Calculated properties

With GGA-PBEsol, we obtain for triclinic Ga2HgS2Se2 (P1) (remark: doubtful) a mean electronic dielectric constant ε_∞ of 7.914 and a directionally averaged long-wavelength refractive index of 2.813. With AK13, we obtain for cubic BiScCa2O6 (Fm-3m) a mean electronic dielectric constant ε_∞ of 4.136, a directionally averaged long-wavelength refractive index of 2.034 and a Δn (n_e − n_o) of 0.000. Calculations on BeO (P42/mnm) with LDA yield a mean electronic dielectric constant ε_∞ of 3.022, a directionally averaged long-wavelength refractive index of 1.738 and a Δn (n_e − n_o) of -0.014. In experiments on BeO (P63mc), the size of the birefringence is 0.014 (single crystal). In experiments on BeO (phase not stated), the refractive index is 1.73 (at 589 nm, single value). In experiments on BeO (wurtzite, P63mc), the electronic permittivity is 2.95. Calculations on monoclinic BaSiS3 (C2/m) with EV93 yield a mean electronic dielectric constant ε_∞ of 4.438 and a directionally averaged long-wavelength refractive index of 2.107. With PBEsol+U, we obtain for tausonite (TiSrO3) ((111) biaxial strain, ε_∥ = +2.4%, ε_⊥ = 0) a mean electronic dielectric constant ε_∞ of 5.880, a directionally averaged long-wavelength refractive index of 2.425 and a Δn (n_e − n_o) of -0.020. In the lab, unstrained TiSrO3 (Pm-3m) shows a refractive index of 2.3977 (at 610 nm). In the lab, unstrained TiSrO3 (perovskite, Pm-3m) shows an electronic permittivity of 5.2. In the lab, unstrained TiSrO3 (phase not stated) shows a size of the birefringence of 0.0024 (single crystal, fully 18O-substituted, approximate low-temperature maximum, under 1.40 kV/cm along [110], rotating analyzer). Calculations on KBaP (F-43m) with LDA (remark: doubtful) yield a mean electronic dielectric constant ε_∞ of 6.391 and a directionally averaged long-wavelength refractive index of 2.528. Calculations on trigonal Cd2CaP2 (P-3m1) ((0001) in-plane biaxial strain of +1%) with GGA-PBEsol (remark: doubtful) yield a mean electronic dielectric constant ε_∞ of 12.38 and a directionally averaged long-wavelength refractive index of 3.519. Calculations on tetragonal BiAsS4 (I-4) with GGA-PBEsol (remark: doubtful) yield a mean electronic dielectric constant ε_∞ of 13.02 and a directionally averaged long-wavelength refractive index of 3.608. Calculations on rhombohedral Zn6CdSe7 (R3m) with GGA-PBEsol (remark: doubtful) yield a mean electronic dielectric constant ε_∞ of 7.589 and a directionally averaged long-wavelength refractive index of 2.755. With EV93, we obtain for CaNa2I4 (C2/m) a mean electronic dielectric constant ε_∞ of 3.451 and a directionally averaged long-wavelength refractive index of 1.858. Calculations on tetragonal SnSr2GeP4 (I-4) with GGA-PBEsol (remark: doubtful) yield a mean electronic dielectric constant ε_∞ of 10.73 and a directionally averaged long-wavelength refractive index of 3.276. Calculations on rhombohedral MgCdSeTe (R3m) with GGA-PBEsol (remark: doubtful) yield a mean electronic dielectric constant ε_∞ of 6.671 and a directionally averaged long-wavelength refractive index of 2.583. With GGA-PBEsol, we obtain for hexagonal Li3N (P6/mmm) ((0001) in-plane biaxial strain of +2%) (remark: doubtful) a mean electronic dielectric constant ε_∞ of 5.951 and a directionally averaged long-wavelength refractive index of 2.439. Measurements on unstrained Li3N (P6/mmm) find a refractive index of 2.12 (at 589 nm, only one index listed). Calculations on orthorhombic AlGaTe3 (Cmc2_1) with AK13 yield a mean electronic dielectric constant ε_∞ of 8.386 and a directionally averaged long-wavelength refractive index of 2.896. Calculations on monoclinic BiCuO2 (P2_1/m) ((001) in-plane biaxial strain of -0.75%) with GGA-PBEsol (remark: doubtful) yield a mean electronic dielectric constant ε_∞ of 7.438 and a directionally averaged long-wavelength refractive index of 2.727. With PBEsol+U, we obtain for monoclinic UCs2O2Br4 (C2/m) a mean electronic dielectric constant ε_∞ of 3.160 and a directionally averaged long-wavelength refractive index of 1.778. Calculations on tetragonal IrCaNaH6 (P4/nmm) with GGA-PBEsol yield a mean electronic dielectric constant ε_∞ of 3.932, a directionally averaged long-wavelength refractive index of 1.983 and a Δn (n_e − n_o) of -0.045. Calculations on CaTiIrGa (F-43m) with HLE16 (remark: doubtful) yield a mean electronic dielectric constant ε_∞ of 34.80 and a directionally averaged long-wavelength refractive index of 5.899. Calculations on orthorhombic NbScO4 (Cmmm) with HLE16 yield a mean electronic dielectric constant ε_∞ of 5.685 and a directionally averaged long-wavelength refractive index of 2.384. Calculations on monoclinic C13H11Br2N2Sb (Cm) (P = 8 GPa) with r2SCAN+D3(BJ) yield a mean electronic dielectric constant ε_∞ of 4.640 and a directionally averaged long-wavelength refractive index of 2.154. Calculations on orthorhombic AuRbSe (Cmcm) with GGA-PBEsol yield a mean electronic dielectric constant ε_∞ of 4.872 and a directionally averaged long-wavelength refractive index of 2.207. With GAM, we obtain for triclinic C7H10Se5 (P1) a mean electronic dielectric constant ε_∞ of 4.101 and a directionally averaged long-wavelength refractive index of 2.025. Calculations on monoclinic AuAs3O6 (P2/m) with GGA-PBEsol (remark: doubtful) yield a mean electronic dielectric constant ε_∞ of 7.124 and a directionally averaged long-wavelength refractive index of 2.669. Calculations on triclinic C16H16N2S4 (P-1) with r²SCAN yield a mean electronic dielectric constant ε_∞ of 3.307 and a directionally averaged long-wavelength refractive index of 1.819. With GGA-PBEsol, we obtain for cubic AlIrZrSr (F-43m) (remark: doubtful) a mean electronic dielectric constant ε_∞ of 28.23 and a directionally averaged long-wavelength refractive index of 5.313. With LDA, we obtain for trigonal HfCdN2 (P3m1) (remark: doubtful) a mean electronic dielectric constant ε_∞ of 9.110 and a directionally averaged long-wavelength refractive index of 3.018. With GGA-PBEsol, we obtain for B3P2As (Pmm2) (at 8 GPa) (remark: doubtful) a mean electronic dielectric constant ε_∞ of 9.542 and a directionally averaged long-wavelength refractive index of 3.089. Calculations on LiLa2AgO2Te2 (P-4m2) with EV93 yield a mean electronic dielectric constant ε_∞ of 7.198, a directionally averaged long-wavelength refractive index of 2.683 and a Δn (n_e − n_o) of -0.092. With GGA-PBEsol, we obtain for tetragonal AlKF4 (P4/mbm) a mean electronic dielectric constant ε_∞ of 2.012, a directionally averaged long-wavelength refractive index of 1.418 and a Δn (n_e − n_o) of -0.012. With HLE16, we obtain for tetragonal Al5As4Bi (I-4) a mean electronic dielectric constant ε_∞ of 8.956 and a directionally averaged long-wavelength refractive index of 2.993. With GGA-PBEsol, we obtain for AuGaSTe (Cc) a mean electronic dielectric constant ε_∞ of 10.67 and a directionally averaged long-wavelength refractive index of 3.266. With AM05, we obtain for rhombohedral TlBa2SbO6 (R-3) (remark: doubtful) a mean electronic dielectric constant ε_∞ of 6.112 and a directionally averaged long-wavelength refractive index of 2.472.